{"compound": "Li15Pd4", "space_group": "I-43d, No. 220", "system": "dilute Cu solute", "method": "r²SCAN", "remark": "it replaces Li; with a chemical potential of -0.05 eV for the replaced atom", "solution energy relative to the elemental solute [eV]": 0.14}
{"compound": "beta-HgS", "space_group": "F-43m", "system": "dilute Cu solute", "method": "r2SCAN+rVV10", "remark": "it replaces Hg; with a chemical potential of -0.4 eV for the replaced atom", "solution energy relative to the elemental solute [eV]": -0.09}
{"compound": "La2Zn6Ge3", "space_group": "P-62m", "system": "dilute P solute", "method": "r²SCAN", "remark": "it replaces Ge; with a chemical potential of -0.32 eV for the replaced atom", "solution energy relative to the elemental solute [eV]": -0.57}
{"compound": "Cu3Sn", "space_group": "P63/mmc, No. 194", "system": "dilute Mo solute", "method": "r²SCAN", "remark": "it replaces Cu; with a chemical potential of 0.0 eV for the replaced atom", "solution energy relative to the elemental solute [eV]": 1.41}
{"compound": "CrB-type zirconium monosilicide", "system": "dilute Mn solute", "method": "r²SCAN", "remark": "it replaces Zr; with a chemical potential of -1.95 eV for the replaced atom", "solution energy relative to the elemental solute [eV]": 0.45}
{"compound": "fct iron platinum", "system": "dilute Ba solute", "method": "r²SCAN", "remark": "it replaces Fe; with a chemical potential of -0.43 eV for the replaced atom", "solution energy relative to the elemental solute [eV]": 3.27}
{"compound": "Heusler Rh2CuSn", "space_group": "Fm-3m", "system": "dilute Pt solute", "method": "r²SCAN", "remark": "it replaces Rh; with a chemical potential of -0.49 eV for the replaced atom", "solution energy relative to the elemental solute [eV]": -0.59}
{"compound": "C49 zirconium disilicide", "system": "dilute Ir solute", "method": "r²SCAN", "remark": "it replaces Si; with a chemical potential of -0.01 eV for the replaced atom", "solution energy relative to the elemental solute [eV]": -0.03}
{"compound": "ZrPdCuSi2", "space_group": "I-4m2", "system": "dilute Au solute", "method": "r²SCAN", "remark": "it replaces Pd; with a chemical potential of -1.26 eV for the replaced atom", "solution energy relative to the elemental solute [eV]": 0.06}
{"compound": "TiGeSi", "space_group": "C2/c", "system": "dilute Zn solute", "method": "r²SCAN", "remark": "it replaces Si; with a chemical potential of -0.27 eV for the replaced atom", "solution energy relative to the elemental solute [eV]": 0.46}
{"compound": "NbVP", "space_group": "Pnma, No. 62", "system": "dilute Cu solute", "method": "r²SCAN", "remark": "it replaces P; with a chemical potential of -2.75 eV for the replaced atom", "solution energy relative to the elemental solute [eV]": -0.40}
{"compound": "La3V2N6", "space_group": "I4/mmm, No. 139", "system": "dilute carbon substituting for nitrogen (C_N)", "method": "r²SCAN", "remark": "with a chemical potential of -1.93 eV for the replaced atom", "solution energy relative to the elemental solute [eV]": 0.44}
{"compound": "Mo2RuB2", "space_group": "Pnnm, No. 58", "system": "dilute La solute", "method": "r²SCAN", "remark": "it replaces Mo; with a chemical potential of -0.34 eV for the replaced atom", "solution energy relative to the elemental solute [eV]": 2.57}
{"compound": "MoB-type tungsten monoboride", "system": "dilute lanthanum substituting for tungsten (La_W)", "method": "r²SCAN", "remark": "with a chemical potential of -0.41 eV for the replaced atom", "solution energy relative to the elemental solute [eV]": 4.89}
{"compound": "T1-pentamolybdenum trisilicide", "system": "dilute Pd solute", "method": "r²SCAN", "remark": "it replaces Mo; with a chemical potential of -0.31 eV for the replaced atom", "solution energy relative to the elemental solute [eV]": 0.34}
{"compound": "D03 Fe3Co", "space_group": "Fm-3m, No. 225", "system": "dilute Rh solute", "method": "r²SCAN", "remark": "it replaces Fe; with a chemical potential of -0.02 eV for the replaced atom", "solution energy relative to the elemental solute [eV]": -0.54}
{"compound": "Ni3Cu", "space_group": "Pm-3m, No. 221", "system": "dilute Mn solute", "method": "r²SCAN", "remark": "it replaces Cu; with a chemical potential of 0.0 eV for the replaced atom", "solution energy relative to the elemental solute [eV]": -0.92}
{"compound": "Au (gold)", "system": "dilute Mn solute", "method": "r²SCAN", "remark": "it replaces Au", "solution energy relative to the elemental solute [eV]": -0.87, "dissolution energy at saturation [eV]": 0.13, "volume change of the host lattice [Å³ per solute atom]": -1.8, "solute magnetic moment [Bohr magnetons]": 4.4}
{"compound": "theta-copper dialuminide", "space_group": "I4/mcm, No. 140", "system": "dilute Mo solute", "method": "r²SCAN", "remark": "it replaces Al; with a chemical potential of 0.0 eV for the replaced atom", "solution energy relative to the elemental solute [eV]": 0.65}
{"compound": "MnB", "space_group": "Cmcm", "system": "dilute Cu solute", "method": "r²SCAN", "remark": "it replaces Mn; with a chemical potential of -0.82 eV for the replaced atom", "solution energy relative to the elemental solute [eV]": 1.01}
{"compound": "FeNi3", "space_group": "I4/mmm, No. 139", "system": "dilute Mn solute", "method": "r²SCAN", "remark": "it replaces Fe; with a chemical potential of -0.24 eV for the replaced atom", "solution energy relative to the elemental solute [eV]": -0.46}
{"compound": "C14 Laves phase TiFe2", "space_group": "P63/mmc", "system": "dilute Si solute", "method": "r²SCAN", "remark": "it replaces Fe; with a chemical potential of -0.18 eV for the replaced atom", "solution energy relative to the elemental solute [eV]": -1.58}
{"compound": "C40 niobium digermanide", "system": "dilute boron substituting for germanium (B_Ge)", "method": "r²SCAN", "remark": "with a chemical potential of -0.07 eV for the replaced atom", "solution energy relative to the elemental solute [eV]": 1.52}
{"compound": "ScRh6P4", "space_group": "P-6, No. 174", "system": "dilute Hf solute", "method": "r²SCAN", "remark": "it replaces Sc; with a chemical potential of -2.75 eV for the replaced atom", "solution energy relative to the elemental solute [eV]": -1.92}